Task: estimate the DFT (LDA) result for a sheet of Cl2NbS2 (at the lattice parameters of NbS2Br2).
Answer: ionization energy 5.9 eV

Task: estimate the DFT-PBE result for a sheet of ordered In0.5Ga0.5Se (+3.2% uniaxial strain along the shortest lattice vector, other dimensions fixed) (remark: doubtful).
Answer: ionization energy 5.8 eV

Task: estimate the DFT-PBE result for a sheet of GeRhSnTe6V (in-plane strain: +1.2%, biaxial) (remark: doubtful).
Answer: ionization energy 4.9 eV

Q: What does PBE+D3 give for a sheet of tin disulfide (SnS2) (in-plane strain: +1%, biaxial)?
A: The ionization energy is 6.9 eV.

Q: What does PBE+D3 give for a sheet of Ga2In4SSe5 (in-plane strain: -0.75%, biaxial) (remark: doubtful)?
A: The ionization energy is 5.8 eV.

Task: estimate the DFT-PBE result for a sheet of germanium selenide (GeSe) (in-plane strain: -1.5%, biaxial).
Answer: ionization energy 4.2 eV

Q: What does revPBE give for a sheet of GeSb2Te4 (remark: doubtful)?
A: The ionization energy is 5.1 eV.

Task: estimate the DFT-PBE result for a sheet of O3Sc4Se3.
Answer: ionization energy 5.5 eV

Q: What does DFT (r2SCAN) give for a sheet of ordered Sn3Mg0.5Zn0.5O4 (remark: doubtful)?
A: The ionization energy is 5.0 eV.

Task: estimate the DFT-PBE result for a sheet of ordered In0.5Ga0.5S0.5Se0.5 (+2% uniaxial strain along the shortest lattice vector) (remark: doubtful).
Answer: ionization energy 6.0 eV

Task: estimate the DFT (LDA) result for a sheet of SSeSn (remark: doubtful).
Answer: ionization energy 6.5 eV

Task: estimate the DFT-PBEsol result for a sheet of ordered TiS1.5Se0.5.
Answer: ionization energy 6.2 eV

Q: What does DFT (r2SCAN) give for a sheet of BiSbTe3?
A: The ionization energy is 5.2 eV.

Task: estimate the DFT (r2SCAN) result for a sheet of ordered W0.5Mo0.5S2.
Answer: ionization energy 6.0 eV

Q: What does rev-vdW-DF2 give for a sheet of ordered GeS0.25Se0.25Te0.5 (in-plane strain: +3%, biaxial)?
A: The ionization energy is 4.8 eV.

Task: estimate the PBE+D3(BJ) result for a sheet of Pt2SSe2Te (remark: doubtful).
Answer: ionization energy 5.0 eV

Task: estimate the DFT-PBE result for a sheet of SSeZr.
Answer: ionization energy 6.6 eV

Q: What does DFT-PBEsol give for a sheet of AlGe2S5Sb (in-plane strain: -0.8%, biaxial) (remark: doubtful)?
A: The ionization energy is 4.7 eV.

Task: estimate the MS2 result for a sheet of GeSb2Se4 (remark: doubtful).
Answer: ionization energy 4.9 eV

Task: estimate the HSE06@PBE result for a sheet of PtS2Se2Zr (+3% in-plane uniaxial strain perpendicular to the shortest lattice vector, other dimensions fixed) (remark: doubtful).
Answer: ionization energy 5.9 eV

Task: estimate the DFT (LDA) result for a sheet of bismuth oxyiodide (BiOI) (+3% uniaxial strain along the shortest lattice vector).
Answer: ionization energy 6.4 eV

Q: What does DFT (r2SCAN) give for a sheet of tungsten ditelluride (WTe2) (in-plane strain: +1%, biaxial)?
A: The ionization energy is 4.9 eV.

Task: estimate the DFT (r2SCAN) result for a sheet of Ga3SSeTe (in-plane strain: +0.75%, biaxial).
Answer: ionization energy 5.9 eV

Task: estimate the RPBE result for a sheet of BiGeSbTe4 (in-plane strain: +2.4%, biaxial) (remark: doubtful).
Answer: ionization energy 5.4 eV